First-principles data

We ran ωB97M-V//r2SCAN+rVV10 on the reaction Ru(PhEt)(Et-chd·H)* + H2 → RuH(PhEt)(Et-chd·H)* + H* (with that H on an atom that held the fragment) on amorphous HfO2 with 6.7 OH per nm², carrying the product of O-H* + Ru(PhEt)(Et-chd) → O-Ru(PhEt)(Et-chd·H)* (1.19 nm² cell) (remark: not checked against measurements; one patch of a glass that a learned potential made; the precursor's own reaction is doubtful) and found that its ΔE$_{r}$ for forming the adsorbed products from the non-interacting reactants is 1.23 eV.
We ran optB88-vdW//r2SCAN+rVV10 on the reaction HfCp(NMe2)3 → Hf(NMe2)3* + C5H5* (HfCp(NMe2)3 = (cyclopentadienyl)tris(dimethylamido)hafnium) on 0.25 ML O(hcp)/Ru(0001) in the (2×2) phase (A = 1.01 nm² per cell) (remark: r2SCAN+rVV10 missed its lab check on barriers; crowded by its periodic images; from a constrained structure, not a true saddle; the adsorbed molecule has a nearly broken bond) and found that its energy barrier with respect to the adsorbed state is 0.70 eV.
When the reaction C5H9O2* → C5H9O* + O* at a full inhibitor layer of pivalic acid (bound by tBuCOOH → C5H9O2* + ½ H2; 3.4 per nm²) on clean Cu(111) surface (A = 1.48 nm² per cell) is calculated with transition-state theory on optB88-vdW//r2SCAN+rVV10 (remark: r2SCAN+rVV10 missed its lab check on layers' densities and losses; with estimated vibrations), the activation energy of the forward reaction from the local Arrhenius slope at 250 °C is 1.81 eV, the log10 of the forward reaction rate constant in s⁻¹, T = 250 °C is -4.3 and the log10(r$_{fwd}$ / s⁻¹) per site at 250 °C, reverse reaction neglected is -4.3.
When bis(ethylcyclopentadienyl)ruthenium adsorbed on a full inhibitor layer of (dimethylamino)trimethylsilane (bound by SiMe3(NMe2) + H* → SiC3H9* + C2H7N; 2.8 per nm²), less one molecule per cell, on hydroxylated wurtzite ZnO(0001) (5.6 bridging OH/nm²) (at a gas pressure of 10 Pa, in a 1.44 nm² simulation cell) is calculated with transition-state theory on HSE06-D3(BJ)//r2SCAN+rVV10 (remark: not checked against measurements; the polar slab has an unscreened field; with estimated vibrations), the log10 of the equilibrium site occupancy (fraction of sites) by the intact molecule at 250 °C, neglecting reactions is -4.8.
When the reaction Co(C5H5)* + H2 → CoH* + CpH on Cu2O(100) with 5.6 bridging OH per nm² (a model of copper's native oxide), carrying the product of O-H* + CoCp2 → O-Co(C5H5)* + CpH (A = 1.43 nm² per cell) is calculated with optB88-vdW//r2SCAN+rVV10 (remark: not checked against measurements; the precursor's own reaction is doubtful), the ΔE$_{r}$ for forming the adsorbed products from the non-interacting reactants is -0.20 eV.
We ran rev-vdW-DF2//r2SCAN+rVV10 on bis(cyclopentadienyl)nickel adsorbed on amorphous SiO2 with 4.1 OH per nm² (1.45 nm² cell) (remark: not checked against measurements; one patch of a glass that a learned potential made; the slab has a lower form) and found that its molecular adsorption energy (negative if bound) is -0.77 eV.
When the reaction [C6H6N]* + InCp → C5H5* + [C6H6N]In (InCp = (cyclopentadienyl)indium) at a full inhibitor layer of aniline (bound by aniline → C6H6N* + ½ H2; 4.5 per nm²) on bare TiN(100) (1.78 nm² cell, gas at 10 Pa) is calculated with transition-state theory on r2SCAN+rVV10 (remark: not checked against measurements; from a constrained structure, not a true saddle; with estimated vibrations), the base-10 logarithm of the reactive sticking coefficient, 250 °C is -40.1.
When the reaction [C4H9S]* + HfCl4 → Cl* + [C4H9S]HfCl3 at a full inhibitor layer of butanethiol (bound by BuSH → C4H9S* + ½ H2; 5.7 per nm²), less one molecule per cell, on clean Ir(111) surface (at a gas pressure of 10 Pa, in a 1.59 nm² simulation cell) is calculated with transition-state theory on r2SCAN+rVV10 (remark: not checked against measurements; from a constrained structure, not a true saddle; the top may be a constrained point on the way into the layer; with estimated vibrations), the Arrhenius activation energy of the reaction from the adsorbed state at 250 °C is 1.60 eV, the base-10 logarithm of the Arrhenius A factor for reaction from the adsorbed precursor state in s⁻¹ at 250 °C is 13.5, the log10 of the forward rate constant from the adsorbed state (s⁻¹) at 250 °C is -1.9 and the base-10 logarithm of the reactive sticking coefficient, 250 °C is -9.6.
When the reaction [C5H4N]H* + Ru(EtCp)2 → [C5H4N]Ru(EtCp)* + EtCpH (Ru(EtCp)2 = bis(ethylcyclopentadienyl)ruthenium) at a full inhibitor layer of pyridine (bound by pyridine → C5H4N* + H*; 2.0 per nm²) on amorphous MoO$_{3}$ surface bearing 4.1 OH groups per square nanometer, a model of the native oxide on Mo metal (A = 1.46 nm² per cell) is calculated with rev-vdW-DF2//r2SCAN+rVV10 (remark: not checked against measurements; a structure isn't fully relaxed; one patch of a glass that a learned potential made), the ΔE$_{r}$ for forming the adsorbed products from the non-interacting reactants is 0.50 eV.
When the reaction CoCp(CO)2 → Co(C5H5)(CO)* + CO* (CoCp(CO)2 = dicarbonyl(cyclopentadienyl)cobalt) on bare Co(0001) (0.84 nm² cell) is calculated with r2SCAN+rVV10, the d$_{TS}$(Co–C) of the bond cleaved in the reaction is 2.41 Å, the lower bound on the magnitude of the imaginary vibrational frequency at the transition state is 87 1/cm and the zero-point correction to the activation energy measured from the separated reactants is -0.10 eV.
When the reaction N-H* + MoOCl4 → N-MoOCl3* + HCl on Si(100)-(2×1), with one NH2 and one H on each dimer, and every NH2 on the same side of the row (1.18 nm² cell) is calculated with r2SCAN+rVV10 (remark: this method missed its lab check on barriers; an electron probably moves on adsorption; the path was followed in a higher electronic state), the energy barrier with respect to the adsorbed state is 0.76 eV.
When the reaction MoCl5 → MoCl4* + Cl* at a full inhibitor layer of aniline (bound by aniline + OH* → C6H6N* + H2O; 3.8 per nm²) on disordered RuO2 layer on Ru(0001), with 3.8 OH per nm² (a model of ruthenium's native oxide) (1.57 nm² cell, gas at 10 Pa) is calculated with transition-state theory on r2SCAN+rVV10 (remark: not checked against measurements; from a constrained structure, not a true saddle; its electronic state is in doubt; one patch of a glass that a learned potential made; the adsorbed precursor is ionized, so this holds only at about one per cell; the product can fall back, so it assumes a further step that takes 1 s; the top may be a constrained point on the way into the layer; with estimated vibrations), the log₁₀ of the net reaction rate per surface site (s⁻¹) at 250 °C, side reactions ignored is -4.8, the log₁₀ of the net reaction rate per surface site (s⁻¹) at 400 °C, side reactions ignored is -7.0 and the log₁₀ of the net reaction rate per surface site (s⁻¹) at 550 °C, side reactions ignored is -8.4.
When the reaction Si-H* + HfCp(NMe2)3 → Si-Hf(C5H5)(NMe2)2* + HNMe2 (HfCp(NMe2)3 = (cyclopentadienyl)tris(dimethylamido)hafnium) on (2×1)-reconstructed Si$_{0.5}$Ge$_{0.5}$(100) with each dimer atom capped by one H (A = 1.22 nm² per cell) is calculated with HSE06-D3(BJ)//r2SCAN+rVV10 (remark: not checked against measurements; one random arrangement of the alloy), the ΔE$_{r}$ for forming the adsorbed products from the non-interacting reactants is -0.90 eV, the overall reaction energy, separated reactants to separated products is -0.51 eV and the desorption energy of the gaseous by-product is 0.39 eV.
When the reaction [C6H6N]* + MoO2Cl2 → Cl* + [C6H6N]MoO2Cl at a full inhibitor layer of aniline (bound by aniline → C6H6N* + ½ H2; 3.0 per nm²) on bare Rh(111) (0.99 nm² cell, gas at 10 Pa) is calculated with transition-state theory on rev-vdW-DF2//r2SCAN+rVV10 (remark: not checked against measurements; an unconfirmed saddle; its electronic state is in doubt; r2SCAN+rVV10's magnetism here may be an artefact; with estimated vibrations), the Arrhenius activation energy of the reaction from the adsorbed state at 400 °C is 0.99 eV, the log10 of the forward rate constant from the adsorbed state (s⁻¹) at 400 °C is 5.8, the log10 k$_{r}$ (reverse reaction, k$_{r}$ in s⁻¹) at 400 °C is 11.8 and the base-10 logarithm of the reactive sticking coefficient, 400 °C is -5.7.
When the reaction [C4H9S]* + Mo(C6H6)2 → [C4H9S]Mo(C6H6)* + C6H6 at a full inhibitor layer of butanethiol (bound by BuSH → C4H9S* + ½ H2; 6.1 per nm²), less one molecule per cell, on clean W(110) surface (A = 1.48 nm² per cell) is calculated with rev-vdW-DF2//r2SCAN+rVV10 (remark: not checked against measurements; a spectator ligand has slipped on or left its metal; a structure isn't fully relaxed; the reference layer relaxed to a lower form), the ΔE$_{r}$ for forming the adsorbed products from the non-interacting reactants is 1.16 eV.
When bis(ethylcyclopentadienyl)ruthenium adsorbed on GaN(0001) fully covered by OH and H$_{2}$O in a 3:1 ratio, one per top Ga site (A = 1.05 nm² per cell) is calculated with r2SCAN+rVV10 (remark: the polar slab has an unscreened field; the slab has a lower form), the minimum adsorbate–surface H–H distance is 2.07 Å and the q$_{Bader}$ of the adsorbed molecule is 0.02 e.
We ran RPBE//r2SCAN+rVV10 on the reaction Ru(EtCp)2 → Ru(EtCp)* + EtCp* (Ru(EtCp)2 = bis(ethylcyclopentadienyl)ruthenium) on clean (110) surface of NiAl (A = 0.92 nm² per cell) (remark: not checked against measurements) and found that its energy of the adsorbed products relative to the separated reactants, with surface annealing is 1.97 eV.
When the reaction Ru(PhEt)(Et-chd) → Ru(PhEt)* + Et-chd (Ru(PhEt)(Et-chd) = (1-ethyl-1,4-cyclohexadiene)(ethylbenzene)ruthenium) on amorphous InGaZnO$_{4}$ with 6.9 OH/nm² (at a gas pressure of 10 Pa, in a 1.16 nm² simulation cell) is calculated with transition-state theory on optB88-vdW//r2SCAN+rVV10 (remark: r2SCAN+rVV10 missed its lab check on sticking probabilities; a lower path may exist; crowded by its periodic images; one patch of a glass that a learned potential made; the saddle may be that of another motion; the slab has a lower form; with estimated vibrations), the Arrhenius activation energy of the reaction from the adsorbed state at 250 °C is 1.53 eV and the log10 of the forward rate constant from the adsorbed state (s⁻¹) at 250 °C is -1.3.
When the reaction F* + HfCl4 → Cl* + HfFCl3 at a full inhibitor layer of (dimethylamino)trimethylsilane (bound by SiMe3(NMe2) → SiMe3(NMe2)*; 0.9 per nm²) on F-terminated amorphous Al$_{2}$O$_{3}$ (7.2 F nm⁻²) (at a gas pressure of 10 Pa, in a 1.11 nm² simulation cell) is calculated with transition-state theory on r2SCAN+rVV10 (remark: not checked against measurements; from a constrained structure, not a true saddle; one patch of a glass that a learned potential made; the slab has a lower form; with estimated vibrations), the Arrhenius activation energy of the reaction from the adsorbed state at 250 °C is 0.70 eV, the base-10 logarithm of the Arrhenius A factor for reaction from the adsorbed precursor state in s⁻¹ at 250 °C is 13.1, the log10 of the forward rate constant from the adsorbed state (s⁻¹) at 250 °C is 6.4, the log10 k$_{r}$ (reverse reaction, k$_{r}$ in s⁻¹) at 250 °C is 6.4 and the base-10 logarithm of the reactive sticking coefficient, 250 °C is -0.1.
When the reaction C6H11* + H2O → C6H12O + H* at a full inhibitor layer of 3-hexyne (bound by hexyne + H* → C6H11*; 2.7 per nm²) on amorphous WO3 with 4.1 OH per nm² (a model of tungsten's native oxide) (1.46 nm² cell) is calculated with rev-vdW-DF2//r2SCAN+rVV10 (remark: r2SCAN+rVV10 missed its lab check on layers' densities and losses; one patch of a glass that a learned potential made), the ΔE$_{r}$ for forming the adsorbed products from the non-interacting reactants is 0.00 eV, the overall reaction energy, separated reactants to separated products is 0.30 eV and the desorption energy of the gaseous by-product is 0.29 eV.
We ran transition-state theory on optB88-vdW//r2SCAN+rVV10 on the reaction O-H* + Ru(C6H6)(chd) → O-Ru(chd)(C6H6·H)* (Ru(C6H6)(chd) = (benzene)(1,3-cyclohexadiene)ruthenium) on β-Si$_{3}$N$_{4}$(0001) surface terminated with 6.0 OH nm⁻² and 6.0 NH nm⁻² (at a gas pressure of 10 Pa, in a 1.50 nm² simulation cell) (remark: r2SCAN+rVV10 missed its lab check on sticking probabilities; a lower path may exist; the slab has a lower form; with estimated vibrations) and found that its log10 of the forward rate constant from the adsorbed state (s⁻¹) at 250 °C is -1.1.
We ran transition-state theory on HSE06-D3(BJ)//r2SCAN+rVV10 on the reaction O-H* + RuCp2 → O-Ru(C5H5)* + CpH (RuCp2 = bis(cyclopentadienyl)ruthenium) on hydroxylated rutile SnO$_{2}$(110) (4.7 terminal and 4.7 bridging OH per nm²) (at a gas pressure of 10 Pa, in a 1.29 nm² simulation cell) (remark: r2SCAN+rVV10 missed its lab check on sticking probabilities; other bonds change too; sensitive to the slab's thickness) and found that its log10 k$_{r}$ (reverse reaction, k$_{r}$ in s⁻¹) at 250 °C is 9.5 and its base-10 logarithm of the reactive sticking coefficient, 250 °C is -17.6.
When the initial uptake of dichlorobis(cyclopentadienyl)hafnium with no inhibitor on bare cubic TaN(100), distorted versus amorphous SiO2 with 4.1 OH per nm² (gas-phase precursor at a pressure of 10 Pa) is calculated with transition-state theory on r2SCAN+rVV10 (no better than guessing on published processes) (remark: this method missed its lab check on sticking probabilities; first steps on ideal surfaces, not a film's selectivity; one patch of a glass that a learned potential made; the reference surface relaxed to a lower form; the slab has a lower form; this approach missed its lab check on selectivity; uptake on SiO2 may be too low; uptake on TaN(100) may be too high), the log₁₀(r(TaN(100))/r(SiO$_{2}$)), T = 250 °C is 3.0 and the log₁₀(r(TaN(100))/r(SiO$_{2}$)), T = 350 °C is 3.6.
When the reaction MoCl5 → MoCl4* + Cl* at a full inhibitor layer of aniline (bound by aniline + OH* → C6H6N* + H2O; 3.3 per nm²) on OH-terminated hexagonal La$_{2}$O$_{3}$(0001) at a coverage of 10.0 OH nm⁻² (A = 1.20 nm² per cell) is calculated with rev-vdW-DF2//r2SCAN+rVV10 (remark: not checked against measurements; a higher saddle may lie on the way; an unconfirmed saddle; other bonds change too; the inhibitors move aside, over an unknown barrier; the slab has a lower form; the surface has many forms, and lower ones may exist), the TS energy relative to separated reactants is 0.08 eV and the transition-state energy difference between the inhibited and uninhibited surfaces (inhibited − uninhibited, each at its best site) is 3.73 eV.